w-ZnO with 2.08% Si and 2.08% compensating vacancies on the cation sublattice, stress-free, one Zn$_{46}$SiO$_{48}$ SQS, most favourable unconstrained ferroelectric reversal path identified in a cell of 48 f.u.
functional: HSE06 on r²SCAN+rVV10 geometries
computed electronic band gap (at the transition state): 2.5 eV

monolayer SnS2 on a polar monolayer of α-In2Se3-type Al2Se3, 1×1 on 1×1 cells, the polar layer strained to fit, the polar layer's dipole towards SnS2, which lies on its fourfold side
functional: HSE06 on r²SCAN+rVV10 geometries
remark: not checked against measurements; rough, as the gap is nearly or fully closed; a negative gap means that bands overlap
computed electronic band gap: 0.0 eV

Mg-doped tetragonal (P42/nmc) Hf$_{0.25}$Zr$_{0.75}$O$_{2}$ with Mg on 6.25% of cation sites and compensating vacancies on 3.12% of O sites, 0 GPa, Zr$_{23}$Hf$_{7}$Mg$_{2}$O$_{62}$ quasirandom supercell, single configuration
functional: DFT (r2SCAN)
remark: not checked against measurements; the tetragonal cell has distorted in this method
computed electronic band gap (counting any defect levels): 4.6 eV

polar orthorhombic (Pca21) Hf$_{0.5}$Zr$_{0.5}$O$_{2}$ with Zn on 6.25% of the cation sites and W on 6.25% of the cation sites, zero stress, one Hf$_{14}$Zr$_{14}$Zn$_{2}$W$_{2}$O$_{64}$ SQS supercell, coherent switching path through the t-phase
functional: HSE06 on r²SCAN+rVV10 geometries
computed electronic band gap (at the transition state): 4.2 eV